First-principles data

According to PBEsol, the (010) CuGa2AsSe2 surface (space group Cmc21, #36) (3.4 Å film) has an electron affinity of 3.7 eV.
According to TASK, a (001) film of ZrS2 (about 13 Å thick) has an electron affinity of 4.9 eV.
At the HISS level, the (001) clinopyroxene NaFeGe2O6 surface (10.5 Å film) (remark: not the ground state) shows an electron affinity of 5.3 eV.
According to rVV10, a 2D sheet of C3NH5Br (space group P-1, #2) (1 layer) has an electron affinity of 3.2 eV.
At the HSEsol level, a neutral Se monovacancy (V_Se) (3-fold site) in a sheet of YHSe2 (32-atom cell) (remark: doubtful) shows an electron affinity of 4.0 eV.
According to vdW-DF2, the (001) LaTaO4 surface (space group I41/a, #88) (8.6 Å film) has an electron affinity of 3.2 eV.
At the r2SCAN level, the (0001) surface of RbMo3Se3 (space group P63/m) (8.9 Å film) shows an electron affinity of 4.2 eV.
According to HSE06, a (100) film of PtSiS (about 9 Å thick, with Te for the outermost S) has an electron affinity of 4.4 eV.
According to r2SCAN+rVV10, a sheet of AuTlBr4 (space group C2/m) (2 layers) has an electron affinity of 5.8 eV.
At the r2SCAN+D3(BJ) level, a sheet of ZrPt2Se5Te (space group Cm) (2 layers) (remark: doubtful) shows an electron affinity of 4.5 eV.
According to MS1, a 2D sheet of YInI6 (space group C2, #5) (1 layer) has an electron affinity of 4.5 eV.
At the SCAN level, the (010) MgSiPAs surface (space group Cc, #9) (16.5 Å film) shows an electron affinity of 4.3 eV.